{"formula": "single iridium adatom at an A-type step, with its square microfacet, on Ag(111)", "xc": "transition-state theory on RPBE with r2SCAN+rVV10's prefactor", "remark": "the same calculation in r2SCAN+rVV10 missed its lab check on barriers; the adatom is metastable, as it's lower once it enters or rearranges the surface; only a scale, as the barrier is under 3 kT", "terrace hopping rate per path at 250 °C [s⁻¹]": 7.3e+10, "terrace hopping rate per path at 400 °C [s⁻¹]": 1.4e+11}
{"formula": "single platinum adatom at an A-type step, with its square microfacet, on Ni(111)", "xc": "transition-state theory on r2SCAN+rVV10 with RPBE's prefactor", "remark": "this method missed its lab check on barriers", "terrace hopping rate per path at 25 °C [s⁻¹]": 9.6e+09, "terrace hopping rate per path at 100 °C [s⁻¹]": 2.6e+10}
{"formula": "a single Co adatom at an A step (with a square microfacet) of Pd(111)", "xc": "transition-state theory on r2SCAN+rVV10 with PBEsol's prefactor", "remark": "this method missed its lab check on barriers; the adatom is metastable, as it's lower once it enters or rearranges the surface; the slab's magnetism may be an artefact; only a scale, as the barrier is under 3 kT", "terrace hopping rate per path at 250 °C [s⁻¹]": 2.2e+11, "terrace hopping rate per path at 400 °C [s⁻¹]": 4e+11}
{"formula": "single rhodium adatom at an A-type step, with its square microfacet, on Au(111)", "xc": "transition-state theory on PBEsol with r2SCAN+rVV10's prefactor", "remark": "the same calculation in r2SCAN+rVV10 missed its lab check on barriers; the adatom is metastable, as it's lower once it enters or rearranges the surface; only a scale, as the barrier is under 3 kT", "terrace hopping rate per path at 400 °C [s⁻¹]": 1.2e+11}
{"formula": "isolated W atom adsorbed at the B-type ledge of Mg(0001) (triangular microfacet geometry)", "xc": "transition-state theory on RPBE with r2SCAN+rVV10's prefactor", "remark": "the same calculation in r2SCAN+rVV10 missed its lab check on barriers; the adatom is metastable, as it's lower once it enters or rearranges the surface; functionals disagree on its spin; only a scale, as the barrier is under 3 kT", "terrace hopping rate per path at 25 °C [s⁻¹]": 5.8e+10, "terrace hopping rate per path at 100 °C [s⁻¹]": 1.1e+11, "terrace hopping rate per path at 250 °C [s⁻¹]": 2.1e+11, "terrace hopping rate per path at 400 °C [s⁻¹]": 3.1e+11}
{"formula": "isolated Ti atom adsorbed at the B-type ledge of Ru(0001) (triangular microfacet geometry)", "xc": "transition-state theory on r2SCAN+rVV10 with PBEsol's prefactor", "remark": "this method missed its lab check on barriers; the program warned about an electronic state; the slab's magnetism may be an artefact", "terrace hopping rate per path at 25 °C [s⁻¹]": 1.2e+06, "terrace hopping rate per path at 100 °C [s⁻¹]": 2.4e+07, "terrace hopping rate per path at 250 °C [s⁻¹]": 7.5e+08, "terrace hopping rate per path at 400 °C [s⁻¹]": 5.1e+09}